Simulation summary

Sc6TeO12 (R-3, #148) was studied in r2SCAN with HSE06 band edges (remark: only lower bounds), where its p-type limit of EF − EV equals 1.58 eV and its n-type pinning energy below the conduction band minimum equals 1.68 eV. Within r2SCAN+rVV10 with HSE06 band edges, PtS2 (R-3m, #166) is found to have a p-type limit of EF − EV of -0.73 eV and an n-type pinning energy below the conduction band minimum of -0.68 eV. Within r2SCAN with HSE06 band edges, orthorhombic perovskite TiCaO3 (remark: By its imaginary polar vibration the perfect crystal would distort at 0 K, and these numbers are for the undistorted form) is found to have a p-type limit of EF − EV of 1.28 eV and an n-type pinning energy below the conduction band minimum of -0.97 eV. Within r2SCAN+rVV10 with HSE06 band edges, Y2Te3 (R-3m, #166) is found to have a p-type limit of EF − EV of 0.40 eV and an n-type pinning energy below the conduction band minimum of -0.14 eV.